Calculated properties

Within HSE06 on r²SCAN geometries, an O atom (bonded to 3 In and 1 Zn; 3.63 Å from the defect) at an O vacancy holding two H (charge +2; as one H on metal and a hydroxyl; the missing O was bonded to 1 In, 1 Ga and 2 Zn; nearest metals Ga at 1.8 Å, Zn at 2.1 Å, In at 2.3 Å, Zn at 2.5 Å and Zn at 3.3 Å) in amorphous InGaZnO₄ cooled from the melt at 270 K/ps (remark: such values missed their lab check; a learned potential made the glass) is found to have a ¹⁷O quadrupole coupling C_Q (eQV_zz/h) of 2.04 MHz.